With LDA, we obtain for Rh3Cu6In2Sn (C2/m) (remark: doubtful: it includes the strain energy of another functional's geometry) a mixing energy relative to RhCu₂In and RhCu₂Sn in the P4/mmm structure of -8.981 meV/atom. With r2SCAN, we obtain for Ti₂PtAl₃ (P3m1) a N(E) within ~0.2 eV of EF of 0.543 states/eV per atom. With LDA, we obtain for NbMoN₂ (Pmc2₁) a N(E) within ~0.2 eV of EF of 0.411 states/eV per atom. With PBEsol, we obtain for LaZnGa₃ (I-4m2) (remark: doubtful) an intraband plasma frequency ωp (E ∥ c) of 2.979 eV and a bulk resistivity × MFP, c direction of 32.28 10⁻¹⁶ Ω m². With PET-OMAD-S (machine-learned potential), we obtain for In4TeN3 (Pm-3m) (remark: doubtful: the cell and its end members may not have kept one structure) a mixing energy relative to InTe and InN in the Fm-3m structure of 793.3 meV/atom. Calculations on CdGaSbSe (R3m) with PET-OMat-S (machine-learned potential) (remark: without LO-TO splitting) yield a highest phonon wavenumber at q = 0 (without LO–TO splitting) of 208 cm^-1. With r2SCAN+rVV10, we obtain for TiMnTe₄ (P-3m1) (under +1.5% shear between [11-20] and [0001]) a theoretical electronic band gap of 0.00 eV. Calculations on ZrTiGe2O8 (Immm) (at 2.5 GPa) with rigid-ion Morse (force field) yield a lowest Γ-point phonon frequency excluding acoustic modes (imaginary reported as negative) of 170.0 cm^-1. With PET-OMat-S (machine-learned potential), we obtain for TaNb₃VN₅ (P3m1) an E_form of -1.14 eV per atom. Calculations on Na₂PtSe₂ (Cmc2₁) (+1.2% uniaxial deformation along [010]) with PBEsol yield a cell volume per atom of 22.4 Å³ per atom. Calculations on Ca₂HfZrSb₄ (P2/m) with PET-OMat-S (machine-learned potential) (remark: without LO-TO splitting) yield a highest phonon wavenumber at q = 0 (without LO–TO splitting) of 190 cm^-1. Calculations on PtGaGe (F-43m) with PBEsol yield a N(E) within ~0.4 eV of EF of 0.316 states/eV per atom.